Simulation summary

ordered Ge0.5Si2.5N4 (Pm, No. 6), under biaxial strain of +0.75% in the (001) plane
functional: GGA-PBEsol
maximum first-shell bond length around nitrogen: 1.839 Å
lattice strain perpendicular to the (001) planes: -0.562 %

Ta2Nb3N5 (C2/m), at 8 GPa
functional: r²SCAN
maximum first-shell bond length around nitrogen: 2.320 Å
volume change: -2.338 %

ZrNbMoN3 (P21/m, No. 11), uniaxially strained by +2% along [001]
functional: GGA-PBEsol
maximum first-shell bond length around nitrogen: 2.250 Å
average strain perpendicular to the loading direction: -0.483 %

SnGe2N4 (Imma, No. 74)
functional: GGA-PBEsol
maximum first-shell bond length around nitrogen: 2.142 Å

Ta2NS (Amm2, No. 38), uniaxially strained by +1.2% along [010]
functional: GGA-PBEsol
maximum first-shell bond length around nitrogen: 2.290 Å
average strain perpendicular to the loading direction: -0.310 %

AlBN2 (Pmm2, No. 25), under 1 GPa
functional: r2SCAN+D3(BJ)
maximum first-shell bond length around nitrogen: 1.741 Å
volume change: -3.013 %

Hf2NbVN4 (C2/m, No. 12), uniaxially strained by -0.8% along [010]
functional: GGA-PBEsol
maximum first-shell bond length around nitrogen: 2.246 Å
average strain perpendicular to the loading direction: 0.230 %

ordered LaW0.5Mo0.5N3 (Pmm2, No. 25)
functional: GGA-PBE
maximum first-shell bond length around nitrogen: 2.014 Å

Co3Ni3Cd2N2 (Pmmm, No. 47), uniaxially strained by +4.5% along [100]
functional: GGA-PBEsol
maximum first-shell bond length around nitrogen: 1.949 Å
average strain perpendicular to the loading direction: -1.207 %

YSc4InN6 (Cm, No. 8), uniaxially strained by -1.5% along [010]
functional: r²SCAN
maximum first-shell bond length around nitrogen: 2.438 Å
average strain perpendicular to the loading direction: 0.378 %

β-NaFeO2-type magnesium silicon nitride
functional: GGA-PBEsol
maximum first-shell bond length around nitrogen: 1.762 Å

ZrTi2N3 (C2/m), -1.2% biaxial strain in the (010) plane
functional: r²SCAN
maximum first-shell bond length around nitrogen: 2.246 Å
lattice strain perpendicular to the (010) planes: 0.830 %

boron nitride (BN) (Fmm2, No. 42), uniaxially strained by +1% along [010]
functional: rev-vdW-DF2
maximum first-shell bond length around nitrogen: 1.449 Å
average strain perpendicular to the loading direction: 0.001 %

ordered W0.5Mo0.5N (Pmm2, No. 25), under biaxial strain of +1.5% in the (010) plane
functional: GGA-PBE
maximum first-shell bond length around nitrogen: 2.253 Å
lattice strain perpendicular to the (010) planes: -0.964 %

Ta2W2C3N (Fmm2), -1.5% biaxial strain in the (001) plane
functional: GGA-PBE
maximum first-shell bond length around nitrogen: 2.227 Å
lattice strain perpendicular to the (001) planes: 0.940 %

Ta2Nb2V3N7 (C2/m), +1.2% biaxial strain in the (001) plane
functional: r²SCAN
maximum first-shell bond length around nitrogen: 2.357 Å
lattice strain perpendicular to the (001) planes: -1.250 %